HSE predicts that oxygen interstitial (O_i) in amorphous InGaZnO4 (at a site where it rests at charge 0 as a peroxide ion, with O bonded to Ga at 2.05 Å, and O bonded to In at 2.15 Å, In at 2.21 Å, In at 2.65 Å) (remark: a learned potential made the glass; not checked against measurements, and a related check on crystals missed; a single hole may be bound too weakly; one site in one model) has a charge-state transition level (0/−) under the CBM of 0.44 eV, a charge-state transition level (−/2−) under the CBM of 1.04 eV, a charge-state transition level (0/−) referenced to the VBM of 2.03 eV and a charge-state transition level (−/2−) referenced to the VBM of 1.44 eV.
r²SCAN gives F impurity at the Σ9 (114)[1-10] symmetric tilt grain boundary in face-centered cubic Rh (one segregated atom for every 1.23 nm² of boundary) (remark: this method missed its lab check) a segregation energy at the most stable site, relative to a substitutional site in bulk Rh (negative = favorable segregation) of -0.87 eV.